Calculated properties

With DFT-PBEsol, we obtain for In5AlAs2Sb4 (P3m1) (-2% biaxial strain in the (0001) plane) a calculated band gap of 0.0 eV.

With DFT-r2SCAN, we obtain for monoclinic As2MgO6 (No. 12) (remark: doubtful: two programs disagree under PBEsol) a calculated band gap of 3.3 eV.

Calculations on trigonal C2SnZr (No. 156) with DFT-HSE06 yield a calculated band gap of 2.3 eV.

With PBEsol+D3, we obtain for tetragonal ordered CsCd0.5Mg0.5IBr2 (No. 139) a calculated band gap of 0.9 eV.

Calculations on tetragonal ordered Cs0.5Rb0.5SrP (No. 99) with DFT-HSE06 yield a calculated band gap of 1.7 eV.

With DFT-HSE06, we obtain for Ca2AuP (Fm-3m) a calculated band gap of 0.6 eV.

With DFT-HSE06, we obtain for rhombohedral CaO3Zr (No. 161) a calculated band gap of 6.1 eV.

Calculations on cubic Fe7Pt (No. 229) (constrained to the Fe7Ni lattice) with DFT (LDA) yield a calculated band gap of 0.0 eV.

With RS-DDH, we obtain for B3 MgSe (biaxially strained by +3% in the (001) plane) a calculated band gap of 4.0 eV. Experimentally, unstrained MgSe (zinc blende, F-43m) has a band gap of 4.05 eV (300 K).

Calculations on monoclinic ordered Bi2AsSe0.5S1.5 (No. 8) with PBEsol0 yield a calculated band gap of 1.1 eV.

Calculations on hexagonal BaGa2Rh3 (No. 191) with SOGGA yield a calculated band gap of 0.0 eV.

With RS-DDH, we obtain for triclinic ordered Mg0.5Cd0.5Se0.25S0.75 (No. 1) a calculated band gap of 3.1 eV.